Cu(IO3)(OH) (space group Pnma); r²SCAN+rVV10 and HSE06; optical dielectric constant 3.88; vibrational part of the static dielectric constant 4.82; refr. index 1.97; birefringence 0.287; reflectance R (hν < Eg) 0.107; clamped-ion polarisability 9.69 Å³ per formula unit [experiment: refractive index 2.07 (salesite, at 589 nm, single value)]
BaH2 (space group Pnma, orthorhombic); DFT-r2SCAN; optical dielectric constant 3.94; vibrational part of the static dielectric constant 6.52; refr. index 1.99; birefringence 0.038; reflectance R (hν < Eg) 0.109; clamped-ion polarisability 6.56 Å³ per formula unit
CLa2O7Si (space group P-1, triclinic); DFT-r2SCAN; optical dielectric constant 3.46; vibrational part of the static dielectric constant 9.88; refr. index 1.86; birefringence 0.095; reflectance R (hν < Eg) 0.090; clamped-ion polarisability 15.2 Å³ per formula unit
Ti2O(PO4)2·2H2O (space group P-1, triclinic); DFT-HSE06; optical dielectric constant 3.12; refr. index 1.77; birefringence 0.052; reflectance R (hν < Eg) 0.077; clamped-ion polarisability 20.8 Å³ per formula unit
BeP2 (space group P21/c, monoclinic); DFT-r2SCAN; optical dielectric constant 8.52; vibrational part of the static dielectric constant 0.30; refr. index 2.92; birefringence 0.144; reflectance R (hν < Eg) 0.240; clamped-ion polarisability 8.32 Å³ per formula unit
NiPS4 (space group P-1, triclinic); r²SCAN+rVV10 and PBEsol+U; optical dielectric constant 6.53; vibrational part of the static dielectric constant 3.22; refr. index 2.55; birefringence 1.067; reflectance R (hν < Eg) 0.191; clamped-ion polarisability 22.4 Å³ per formula unit
Ca2N2Zn (space group I4/mmm, tetragonal); DFT-r2SCAN; optical dielectric constant 5.73; vibrational part of the static dielectric constant 8.31; refr. index 2.39; birefringence 0.401; reflectance R (hν < Eg) 0.169; clamped-ion polarisability 11.7 Å³ per formula unit
NaSbP2S6 (space group P21); DFT-r2SCAN; optical dielectric constant 5.45; vibrational part of the static dielectric constant 8.78; refr. index 2.33; birefringence 0.121; reflectance R (hν < Eg) 0.160; clamped-ion polarisability 33.8 Å³ per formula unit
BiBr3 (space group C2/m, monoclinic); DFT-HSE06; optical dielectric constant 4.49; refr. index 2.12; birefringence 0.246; reflectance R (hν < Eg) 0.129; clamped-ion polarisability 18.1 Å³ per formula unit
Ba3O8P2 (space group R-3m, rhombohedral); DFT-HSE06; optical dielectric constant 3.01; refr. index 1.73; birefringence 0.003; reflectance R (hν < Eg) 0.072; clamped-ion polarisability 18.3 Å³ per formula unit [experiment: refractive index 1.514 (at 589 nm, least principal value)]
CaO8P2Si (space group C2/m, monoclinic); DFT-r2SCAN; optical dielectric constant 2.75; refr. index 1.66; birefringence 0.014; reflectance R (hν < Eg) 0.062; clamped-ion polarisability 11.6 Å³ per formula unit; highest LO frequency of the IR-active modes 1269 cm-1
KNaO6V2 (space group C2/c, monoclinic); DFT-r2SCAN; optical dielectric constant 3.09; vibrational part of the static dielectric constant 3.61; refr. index 1.76; birefringence 0.179; reflectance R (hν < Eg) 0.076; clamped-ion polarisability 14.6 Å³ per formula unit
Al5P3S3 (space group Pmm2, orthorhombic); DFT-HSE06; optical dielectric constant 5.65; refr. index 2.38; birefringence 0.050; reflectance R (hν < Eg) 0.166; clamped-ion polarisability 34.1 Å³ per formula unit
F9Ga2In (space group P321, trigonal); DFT-r2SCAN; optical dielectric constant 2.23; vibrational part of the static dielectric constant 3.64; refr. index 1.49; birefringence 0.024; reflectance R (hν < Eg) 0.039; clamped-ion polarisability 10.5 Å³ per formula unit
AsCa4OSb (space group I4mm, tetragonal); DFT-r2SCAN; optical dielectric constant 7.23; vibrational part of the static dielectric constant 11.1; refr. index 2.69; birefringence 0.074; reflectance R (hν < Eg) 0.210; clamped-ion polarisability 27.4 Å³ per formula unit
GeSe6Si2 (space group C2/c, monoclinic); DFT-HSE06; optical dielectric constant 6.39; refr. index 2.53; birefringence 0.170; reflectance R (hν < Eg) 0.188; clamped-ion polarisability 35.9 Å³ per formula unit
CaPt3O6 (space group Cmmm); DFT-r2SCAN; optical dielectric constant 11.0; vibrational part of the static dielectric constant 4.15; refr. index 3.31; birefringence 0.745; reflectance R (hν < Eg) 0.288; clamped-ion polarisability 21.8 Å³ per formula unit
Ba3Sb2O (space group Pbam); r²SCAN and r²SCAN+rVV10; optical dielectric constant 7.89; vibrational part of the static dielectric constant 8.17; refr. index 2.81; birefringence 0.288; reflectance R (hν < Eg) 0.226; clamped-ion polarisability 33.4 Å³ per formula unit
AlF6FeIn (space group C2, monoclinic); DFT-HSE06; optical dielectric constant 2.35; refr. index 1.53; birefringence 0.005; reflectance R (hν < Eg) 0.044; clamped-ion polarisability 10.5 Å³ per formula unit
KLiMn2O12Si4 (space group C2/m, monoclinic); DFT-HSE06; optical dielectric constant 2.83; refr. index 1.68; birefringence 0.151; reflectance R (hν < Eg) 0.065; clamped-ion polarisability 21.4 Å³ per formula unit [experiment: refractive index 1.636 (norrishite 1M, single crystal, at 589 nm, least principal value)]
AsPSr3 (space group P21/c, monoclinic); DFT-HSE06; optical dielectric constant 7.16; refr. index 2.68; birefringence 0.024; reflectance R (hν < Eg) 0.208; clamped-ion polarisability 25.2 Å³ per formula unit
Ca5S6Sr (space group C2/m, monoclinic); DFT-HSE06; optical dielectric constant 4.38; refr. index 2.09; birefringence 0.001; reflectance R (hν < Eg) 0.125; clamped-ion polarisability 36.2 Å³ per formula unit
Mg3NP (space group R-3c, rhombohedral); DFT-r2SCAN (remark: has imaginary modes); optical dielectric constant 7.65; refr. index 2.77; birefringence 0.019; reflectance R (hν < Eg) 0.220; clamped-ion polarisability 11.8 Å³ per formula unit; highest LO frequency of the IR-active modes 637 cm-1
Rh2O3(II)-type In2O3; DFT-HSE06; optical dielectric constant 4.37; refr. index 2.09; birefringence 0.018; reflectance R (hν < Eg) 0.125; clamped-ion polarisability 7.79 Å³ per formula unit [experiment: In2O3 (Ia-3): electronic permittivity 4.08 (single crystal), refractive index 2.05 (298 K, at photon energy near the band gap)]